Task: estimate the PBEsol ΔSCF on r2SCAN+rVV10 geometries result for a C atom (bonded to 2 H, C and P) of intact adsorbed BuPO3H2 on am-Al₂O₃ with a surface OH concentration of 7.2 per nm² (adsorbed at an areal density of 0.45/nm²) (remark: its lab check passed, but had no case like this; one small patch, and a learned potential made the glass; the surface is metastable, as it has a lower form).
Answer: E_B(C 1s) (adsorbate-free surface E_vac = 0, calibrated to one experimental line) 290.71 eV

Task: estimate the r2SCAN+rVV10 result for a top Sc atom (originally bonded to 5 F) carrying 1 acnac (the surface has 1 F fewer; acnac = 4-iminopent-2-en-2-olate) on 5-fold site on the ScF₃(100) surface (surface unit cell of 1.62 nm²) (remark: includes a rearrangement of the surface).
Answer: Sc Bader charge 2.26 e, Q_Bader(ligands, total) -0.59 e, outward shift of the Sc atom -0.05 angstrom, shortest surface bond of the Sc atom 1.98 angstrom and number of remaining Sc–surface bonds 5

Task: estimate the HSE06 (partly with r2SCAN force constants) + T-matrix and Boltzmann transport result for Ba replacing Ga (Ba_{Ga}) in β-gallium(III) oxide (1 × 10²⁰ defects per cm³ on tetrahedral gallium sites, each of charge -1, excluding scattering by free electrons and holes) (remark: the same calculation in r2SCAN missed its lab check on dopants that give free carriers; the longest shear waves are probably too slow).
Answer: mode-averaged phonon scattering rate at 1 THz due solely to defect-induced mass disorder 0.081 ns⁻¹

Task: estimate the rev-vdW-DF2 result for the band of the antisymmetric deformation of CH3 bonded to O (2 modes per cell) at the reacting site before the step OMe* + H* → MeOH (earlier: MeOH dissociates at a bond to H) on Ir(111) (clean) (1.0 nm² supercell) (remark: such values missed their lab check in r2SCAN+rVV10).
Answer: harmonic freq. (intensity-weighted avg.) 1363 1/cm

Q: What does rev-vdW-DF2 give for an ordered monolayer of the phosphonic acid C6H7O3P (R-PO(OH)2 → RPO3H* + ½ H2, R = phenyl) on unmodified copper (110) (3.72 × 10¹⁴ molecules/cm², 1 per cell) (remark: this kind of calculation missed its lab check; such tilts were far too large)?
A: The tail-group tilt (from surface normal) is 38 deg.

Task: estimate the RPBE//rev-vdW-DF2 result for the reaction Ti(N(CH3)2)3(Cp)* + H* → Ti(N(CH3)2)3* + CpH* on N/Ti-terminated TiN(100) (remark: the path may rise further; a lower path, on which other bonds change too, may exist; only an estimate, as no saddle converged).
Answer: activation barrier from reactants adsorbed at infinite separation 0.75 eV

Task: estimate the PBEsol ΔSCF on r2SCAN+rVV10 geometries result for a Cl atom (bonded to Zn of the surface) of reacted AlCl3 (split into AlCl2 (on O and Zn) and Cl (on Zn)) on hydroxylated wurtzite ZnO(0001) (5.6 bridging OH/nm²) (adsorbed at an areal density of 0.92/nm²) (remark: not checked against measurements; the slab has an unscreened polarization field; other products may be lower).
Answer: Cl 2p3/2 binding energy shift relative to Cl bonded to Al in gas-phase AlCl₃ -4.85 eV

Task: estimate the PBEsol result for Na replacing In (Na_{In}) in ZnInGaO₄ (indium gallium zinc oxide) (R3m) (ordered approximant, zero net defect charge).
Answer: Na self-force constant along the softest principal axis 3.0 eV/Å², middle eigenvalue of the on-site force-constant matrix of Na 7.4 eV/Å² and on-site spring constant k_max of sodium in the direction of greatest stiffness 8.2 eV/Å²

Q: What does r2SCAN+rVV10 on rescaled r2SCAN geometries give for C trapped at a vacancy of Ru in Ru1 Ti1 (Pm-3m) (C coordinated by 1 Ru and 4 Ti, vacancy formation energy included, C referenced to diamond and removed Ru to elemental Ru) (remark: not checked against measurements)?
A: The solution energy without ZPE correction is 3.46 eV.

Task: estimate the RPBE//r2SCAN+rVV10 result for the reaction O-H* + O-AlBr2* → (O)2AlBr* + HBr (later ligand exchange; following O-H* + AlBr3 → O-AlBr2* + HBr; the grafted Al is bonded to one O and one OH of the surface) on amorphous SiO2 with 4.1 OH per nm² (1.45 nm² cell) (remark: not checked against measurements; one patch of a glass that a learned potential made; other bonds change too).
Answer: reaction energy to the separated products 1.30 eV, ΔE_r to the adsorbed product state, prior to desorption 0.95 eV and energy needed to release the adsorbed product into the gas phase 0.35 eV

Q: What does r2SCAN molecular dynamics give for one impact of a neutral 50 eV Ar atom on fluorinated monoclinic HfO₂ (-111) with 18.3 fluorine atoms per square nanometre, after 4.6 replacements per square nanometre of an O atom by 2 fluorine atoms (incident along the surface normal, aim point 0.1 Å from the topmost Hf, trajectory 1.35 Å from one F (1.2 Å above the top) and 1.67 Å from another F (1.0 Å above the top), T = 0 K) (remark: not checked against measurements; one trajectory, not a mean)?
A: The kinetic energy of the scattered Ar is 17.53 eV, the final-to-initial energy ratio of scattered Ar is 35.1 %, the exit angle of the scattered Ar from the surface normal is 22 deg and the angle between the incoming and outgoing velocity vectors of the reflected argon is 158 deg.

Task: estimate the RPBE//rev-vdW-DF2 result for Rh(100) with adsorbed CC(O)O (remark: the same calculation in rev-vdW-DF2 missed its lab check).
Answer: ΔE_f (vs. CH₄(g), H₂O(g), H₂(g)) 4.05 eV

Q: What does TASK on r2SCAN geometries give for hexagonal SiC (4H, P6₃mc) with 3.0×10²¹ S atoms/cm³ occupying 6.25% of the C positions (ordered array of neutral impurities on hexagonal (h) sites, 4 nearest-neighbor Si, pure host's r2SCAN lattice, local symmetry 3m, spin-orbit coupling neglected) (remark: not checked against measurements; the structure may be peculiar to so small a cell; another form is close in energy, and other methods may prefer it; one dopant per cell can't show mixed charge states)?
A: The number of delocalized host-band carriers per dopant atom is 0.00.

Task: estimate the HISS result for Sn_In near the a-HfO₂/a-In₃GaZn₂O₈ interface (interface 2, depth 6.3 Å into a-In₃GaZn₂O₈, 5 oxygen neighbors) (remark: one site in one model; shallow levels aren't counted).
Answer: most stable charge state over the full E_F range of the a-In₃GaZn₂O₈ bandgap 1 e

Task: estimate the r2SCAN ΔSCF on r2SCAN+rVV10 geometries result for a C atom (bonded to H and 2 C, and to 3 W of the surface) of intact adsorbed Pt(MeCp)Me3 on W(110) (clean surface) (adsorbed at an areal density of 0.88/nm²) (remark: its lab check passed, but had no case like this; partly dissociated, with a bond stretched by over 18%; at best metastable, as a reacted form is lower).
Answer: C 1s BE (vs. E_F, one-point calibration to experiment) 284.51 eV

Q: What does r2SCAN on HSE06 geometries give for C on N's site next to Ca on Al's site in wurtzite AlN (P63mc) (charge +1, spin 1/2, about Cs symmetry, nucleus: N with 4 Al at 1.85 to 1.90 Å, 2.82 Å from the atom with the most spin, mean of 2 alike) (remark: this charge is never the stable one)?
A: The ¹⁴N NQCC is 0.14 MHz and the integrated spin magnetization in the atom's Voronoi volume is 0.065 electrons.

Task: estimate the optB88-vdW on rev-vdW-DF2 geometries result for an ordered monolayer of the amine C10H6F17N (R-NH2 → RNH2*, R = 1H,1H,2H,2H-perfluorodecyl) on unmodified nickel (111) (2.4 × 10¹⁴ molecules/cm², 1 per cell) (remark: not checked against measurements; uncertain by about 0.2 μB).
Answer: change in spin moment of the ferromagnetic slab upon adsorption -0.2 μB per molecule

Task: estimate the harmonic transition-state theory on rev-vdW-DF2 result for H loss from adsorbed Ni(CH₂CHCH₂)₂ to give Ni(CH₂CHCH₂)(CH₂CHCH)* and H* on the Ni/Si termination of NiSi(111) after preadsorption of 5.2 I atoms nm⁻² (1.16 nm² surface supercell) (remark: this method missed its lab check on clean surfaces' barriers; the layer rearranges into a higher form than its reference, and a lower one may exist; may be too fast, as any rise to the separated fragments isn't counted).
Answer: log10 k_fwd (s⁻¹) at 200 °C 4.3, log10 k_fwd (s⁻¹) at 300 °C 5.9, log10 k_fwd (s⁻¹) at 400 °C 7.1 and log10(reaction probability per collision from the gas) at 300 °C, site blocking by the layer ignored -6.0

Task: estimate the HSE06 on r2SCAN geometries result for an O atom (bonded to 3 Ga; 3.76 Å from the defect) at interstitial H (charge +1; as a hydroxyl; nearest metals Ga at 2.4 Å, Zn at 2.5 Å, Zn at 2.6 Å, Ga at 2.7 Å and Ga at 3.0 Å) in amorphous oxide of Ga and Zn in the atomic ratio 2:1 (remark: such values missed their lab check; a learned potential made the glass; includes a lasting rearrangement of the glass).
Answer: nuclear quadrupole coupling constant C_Q of ¹⁷O 4.87 MHz

Task: estimate the RPBE on r2SCAN geometries result for dissolved K in ZrC (zirconium monocarbide) (Fm-3m) (chemical potentials bounded by the elemental phases or spontaneous vacancy formation, competing compounds not considered) (remark: the same calculation in r2SCAN missed its lab check; this route is in doubt).
Answer: equilibrium activation energy Q for diffusion via Zr vacancies in the Zr-rich limit, measured from its lowest-energy site 6.86 eV and equilibrium activation energy for diffusion by the Zr vacancy mechanism, relative to its most stable site (C-rich limit) 5.98 eV

Q: What does r2SCAN+rVV10//rev-vdW-DF2 give for transfer of an H atom from adsorbed Mo((CH₃)₃CN)2(N(CH₃)₂)2 to the Mo(110) surface, giving Mo(CH₃C(CH₂)(CH₃)N)((CH₃)₃CN)(N(CH₃)₂)2* + H*, with 24.0 B atoms per nm² already adsorbed (1.75 nm² surface supercell) (remark: the same calculation in rev-vdW-DF2 missed its lab check on clean surfaces' barriers; the barrier may be far too high, as the path may not begin at the reactant's lowest pose; the search may have missed a lower arrangement of the layer)?
A: The reaction barrier measured from the adsorbed reactant is 1.86 eV.

Q: What does PBEsol on HSE06 geometries give for Bi on Si's site next to Zn on Si's site in diamond cubic Si (Fd-3m) (charge 0, spin 1/2, about Cs symmetry) (remark: probably depends on the cell's size)?
A: The total spin population on the Bi atoms is 0.01 electrons, the total spin population on the Si atoms is 0.91 electrons and the total spin population on the Zn atoms is 0.08 electrons.

Task: estimate the r2SCAN ΔSCF result for Te on As's site next to a vacancy of In in CuAu-I ordered InGaAs2 (P-4m2) (In and Ga in alternate (001) planes (the real alloy is mostly random), charge -2, atom: As with 2 Ga at 2.45 to 2.46 Å and 1 In at 2.61 Å, 2.2 Å from the defect) (remark: such values missed their lab check; one k-point can split like atoms by about 0.3 eV).
Answer: As 3d XPS chemical shift relative to the defect-free host -0.92 eV, initial-state As 3d binding-energy shift with respect to the pristine crystal -0.88 eV and core-hole screening component of the arsenic 3d XPS chemical shift vs. the defect-free crystal -0.04 eV

Task: estimate the transition-state theory on RPBE result for a single Zn adatom at a close-packed step of fcc Co(100) (remark: the same calculation in r2SCAN+rVV10 missed its lab check on barriers).
Answer: step-down hop rate per path at 25 °C 8.9e+06 s⁻¹, step-down hop rate per path at 100 °C 1.2e+08 s⁻¹, step-down hop rate per path at 250 °C 2.5e+09 s⁻¹ and step-down hop rate per path at 400 °C 1.3e+10 s⁻¹

Task: estimate the ωB97X-D3(BJ) result for an intermediate in the addition reaction OsO₄ + BCl₃ → OsO₃(BCl₂O)Cl in the gas phase (2S+1 = 1, both reactant-side and product-side bonds present).
Answer: scissile B–Cl bond distance 1.91 angstrom, B-Cl Mayer bond order (bond broken by the reaction) 0.91, d(Os–Cl) for the bond formed by the reaction 2.72 angstrom, Mayer bond order of the Os–Cl bond formed in the reaction 0.34, d(B–O) for the bond formed by the reaction 1.55 angstrom and Mayer bond order of the B–O bond formed in the reaction 0.74

Q: What does optB88-vdW//rev-vdW-DF2 give for the reaction RuO(EtCp)* → RuO* + (EtCp)* on Ru(10-11) (remark: the same calculation in rev-vdW-DF2 missed its lab check; DFT didn't follow the whole path)?
A: The reaction barrier measured from the adsorbed reactant is 1.33 eV.

Q: What does PBEsol give for the band of the antisymmetric Hf-N stretch of N bonded to two C and Hf (mixed with the rock of CH3 bonded to C; one mode per cell) at the reacting site after the step Si-H* + Hf(NEtMe)4 → Si-Hf(NEtMe)3* + HNEtMe on H-terminated Si₀.₅Ge₀.₅(100)-(2×1) (one H per dimer atom) (1.2 nm² supercell) (remark: one random arrangement of the alloy; the product may have lower forms)?
A: The harmonic frequency is 568 1/cm.

Task: estimate the PBEsol result for randomly placed Co atoms on Ni sites in NiSi2 (Fm-3m) (12.1 per 100 lattice sites, or 36% of the Ni sites).
Answer: volumetric mass density 5.01 g/cm3 and volume dilatation referred to a perfect lattice of as many sites (uncertain by no less than 0.5 percentage points) -2.8 %

Q: What does B2GP-PLYP-D3(BJ)//ωB97X-D3(BJ) give for the gas-phase dissociative electron attachment e⁻ + PtCl2(PMe3) → PtCl2⁻ + PMe3 (remark: not checked against measurements)?
A: The thermochemical reaction threshold ΔE(0 K) is -0.18 eV.

Q: What does r2SCAN give for the complex formed by Cl replacing O and Ta replacing Zr (Cl_{O}–Ta_{Zr}) in monoclinic zirconium dioxide (P2₁/c) (q = -2, 3-fold coordinated O site, host O–Zr bond lengths 2.05–2.16 Å) (remark: such values missed their lab check)?
A: The O 1s XPS binding energy shift from the pristine host (initial-state approximation, one atom 4.7 Å away from the defect center) is -0.49 eV.

Q: What does HSE06 give for an O vacancy near the interface of ZrO2/SiO2 on Si(001) (0.4 Å into the amorphous SiO2 from interface 3, the second interface of SiO2 with ZrO2, at a site bonded to 1 Si + 2 Zr) (remark: one site in one model; shallow levels aren't counted)?
A: The Fermi-level-independent charge state within the band gap of Si is 0.00 e.

Q: What does optB88-vdW//rev-vdW-DF2 give for CH₂C(CH)N(ads) → CHC(CH)N(ads) + H(ads) on CoSi₂(110) with mixed Co/Si termination (remark: not checked against measurements)?
A: The Δ_rE for separately adsorbed species is 0.33 eV.